Computed values

dissociative electron attachment to gas-phase BCl2(NiPr2) producing BCl2⁻ and NiPr2 was studied in B2GP-PLYP-D3(BJ)//ωB97X-D3(BJ) (remark: not checked against measurements), where its 0 K thermochemical limit for the reaction equals 3.98 eV. Within hybrid DFT (HSE06), a complex of a F-on-O substitution and an Al-on-Si substitution (F_O–Al_Si) in HfSiO4 (I4_1/amd, no. 141) (in its lowest form at each charge) (remark: the supercell may bias an open shell's anisotropy; not checked against measurements) is found to have a hydrostatic strain-induced shift in formation energy for charge state q = +1 at ΔV/V = -1.5%, with E_F at the valence band maximum of 111 meV, a hydrostatic strain-induced shift in formation energy for charge state q = +1 at ΔV/V = +1.5%, with E_F at the valence band maximum of -108 meV, a formation energy at -2% (001) biaxial strain relative to the unstrained crystal, charge state +1, Fermi level at the valence band maximum of 99 meV, a formation energy at +2% (001) biaxial strain relative to the unstrained crystal, charge state +1, Fermi level at the valence band maximum of -68 meV, a ΔE_form (-1% strain, uniaxial stress ∥ [100], q = +1, E_F at VBM, most stable orientation) of 20 meV and a ΔE_form (+1% strain, uniaxial stress ∥ [100], q = +1, E_F at VBM, most stable orientation) of -22 meV.